According to transition-state theory on r2SCAN+rVV10, the reaction Ga-O + NH3 → Ga-NH2 + H-O of one molecule with one Ga-O bond in Ga2O3 in non-crystalline form (single reaction site chosen for low ETS and low E_product, 1.79 Å bond, first shell of attacked Ga: 4 O, of leaving O: 2 Ga, θ(Ga–O–Ga) = 103°) (remark: not checked against measurements; a learned potential made the glass; other bonds change too; the search is unsure in glasses with a metal; rough, as the saddle's unstable mode wasn't resolved; the attacked bond doesn't fully break; no tunnelling or back reaction) has a log10(k/s⁻¹) at 400 °C, with the molecule already next to the bond of 7.1 and a log10(k/s⁻¹) at 900 °C, with the molecule already next to the bond of 9.8. According to optB88-vdW on rev-vdW-DF2 geometries, an ordered monolayer of the alkene C10H20 (C-H* + R-CH=CH2 → C-CH2CH2R*, R = octyl) on diamond(111), with one H on each top C atom (4.56 molecules per nm², 1 per cell) (remark: this kind of calculation missed its lab check; such changes were mostly too negative) has a ΔΦ (vacuum level shift, no band bending) of -0.42 eV. At the RPBE ΔSCF on r2SCAN+rVV10 geometries level, a surface Co atom (bonded to 9 Co, and to B and Cl of the adsorbate; 0.1 Å above the adsorbate-free surface's top heavy atom; one of 3 alike) beside intact adsorbed BCl3 on bare Co(0001) (coverage 1.19 per nm²) (remark: its lab check passed, but had no case like this; at best metastable, as a reacted form is lower; about the mean of a spin-split line) shows a Co 2p3/2 binding energy shift relative to the substrate peak of -0.11 eV. At the LAK on r2SCAN geometries level, MgZnO2 (Pmc2₁) with 12.5% In substitution for Mg (2.6×10²¹ cm⁻³) (long-range-ordered alloy, regularly spaced neutral dopants, constrained to the pristine r2SCAN cell, no SO coupling) (remark: the same calculation in HSE06 missed its lab check) shows a calculated band gap change of the undoped host at the same electron concentration in a jellium background of -0.029 eV, an upward shift of the absorption onset energy (pristine host, same electron density, uniform neutralising background) of 1.556 eV, a Drude effective mass of the pure host with as many conduction electrons on a homogeneous positive background of 0.595 m0 and an unscreened plasma frequency of the undoped host with the same number of electrons in a jellium background of 2.48 eV. At the PBEsol ΔSCF on r2SCAN+rVV10 geometries level, a C atom (bonded to 3 H and C; one of 2 alike) of intact adsorbed SiH3(NEt2) on bare Cu(111) (coverage 1.14 per nm²) (remark: not checked against measurements; the hole is probably overscreened in this small cell) shows a core-level C 1s binding-energy shift (relative to C bonded to 3 H and C in gaseous SiH3(NEt2), after adding the adsorbate-free surface's work function) of -0.81 eV. At the HSE level, the F_O-Mg_Si complex in α-quartz silica (total spin moment of 1 μB in the +2 charge state and 0 μB in the +1 charge state) (remark: it has rearranged away from the named sites; such values missed their lab check) shows an effective vibrational energy ħΩ of the charge +2 state along the +2/+1 configuration coordinate of 37 meV, a Franck–Condon energy EFC in final charge state +1, from the ground-state geometry of initial charge state +2 of 1.65 eV, a dimensionless Huang–Rhys coupling constant S for the defect relaxing in charge state +1 from its charge +2 geometry of 32, an effective vibrational energy ħΩ of the charge +1 state along the +2/+1 configuration coordinate of 44 meV and a free-to-bound emission linewidth at 0 K (electron capture in charge state +2) of 0.73 eV. At the GGA-PBEsol level, antipolar orthorhombic HfO2 (space group Pbca) with an anion-site N fraction of 3.12% and a compensating O-site vacancy fraction of 1.56% (Hf32O61N2 supercell in its lowest-energy orientation, clamped to the -2% biaxially strained (111) plane of the polar phase) (remark: not checked against measurements) shows a pseudocubic short-axis length of 4.959 Å, a middle pseudocubic lattice parameter of 5.037 Å and a long-axis lattice parameter of the pseudocubic cell of 5.178 Å. According to r2SCAN + Boltzmann transport, Nb3B4 (Immm) (remark: this method missed its lab check) has a phonon-limited electrical resistivity along a at 295 K of 7.84 μΩ cm, a phonon-limited electrical resistivity along b at 295 K of 10.3 μΩ cm, a phonon-limited electrical resistivity along c at 295 K of 11.3 μΩ cm and a phonon-limited electrical resistivity at 295 K, averaged over directions of 9.58 μΩ cm. At the B3LYP-D4/C-PCM level, the second transition state in the aqueous cleavage of the Si-N bond of Si(NH2)2-NH in the ring Si(NH2)2NH(SiH2NH)3 (a cluster model of silicon nitride) by OH⁻ (3 further explicit waters, etchant at 1 mol/L, associative path; at this point: Si-N breaks and H transfer) shows a distance between the central Si and the leaving N of 2.007 Å and a magnitude of the imaginary wavenumber of 959 cm^-1. According to r²SCAN, B bound to the C vacancy in niobium carbide (Fm-3m) (boron with 6 Nb in its first coordination shell) has a B vibrational energy ħω (lowest of three modes, frozen host lattice) of 78 meV, a B vibrational energy ħω (middle of three modes, frozen host lattice) of 78 meV and a highest B vibrational frequency ħω in the rigid-lattice approximation of 78 meV. According to HSE06 on r2SCAN geometries, an In atom (bonded to 5 O at 2.06 to 2.16 Å) in amorphous oxide of In and Ga in the atomic ratio 1:2 (quenched structure 8, no defects) (remark: such values missed their lab check, which had only other elements; a learned potential made the glass) has a ¹¹⁵In nuclear quadrupole coupling constant (C_Q) of 143 MHz. At the PBEsol on r2SCAN+rVV10 geometries level, a short-circuited RuO2(100)/Hf0.5Zr0.5O2(001)/RuO2(100) capacitor with a polar Pca2_1 film and O-terminated electrodes (8 cation planes thick, ordered alloy, rutile RuO2 strained to fit the film, abrupt single-domain model, polarization counted from cubic fluorite, with 1/2 O removed and 1/2 F added for each outermost cation at its top interface, polarized toward the top interface) (remark: not checked against measurements; an electrode reconstructed) shows an Ez in the film (+z along the out-of-plane polarization) of -7.1 MV/cm.